With DFT-r2SCAN, we obtain for AlN (aluminum nitride) (#186) (B4 phase, fixed isotropic pressure 4 GPa, tensile axis [0001], all other stresses relaxed, hydrostatic state as the reference for stress and strain) (remark: on a k-mesh that may miss the band edges) a calculated band gap (at 12.5% tensile strain) of 3.61 eV, a calculated band gap (at 15% tensile strain) of 3.25 eV, a calculated band gap (at 17.5% tensile strain) of 2.97 eV, a calculated band gap (at 18.8% tensile strain) of 2.87 eV and a calculated band gap (at 20% tensile strain) of 2.79 eV.